Computed values

We ran PBEsol on InGaAl2P2Sb2 (space group P2) (-1.2% isotropic strain within the (001) plane) (remark: without LO-TO splitting) and found that its ω$_{max}$(Γ) is 385 1/cm.

When SrMgCu$_{2}$Zn$_{2}$ (space group P-3m1, trigonal) is calculated with LDA (remark: without LO-TO splitting), the ω$_{max}$(Γ) is 290 1/cm.

We ran PBEsol on Ni$_{5}$Li (space group P4/mmm, tetragonal) (remark: without LO-TO splitting) and found that its ω$_{max}$(Γ) is 405 1/cm.

When BSF (space group Amm2, orthorhombic) is calculated with r2SCAN+D3(BJ) (remark: without LO-TO splitting), the ω$_{max}$(Γ) is 1358 1/cm.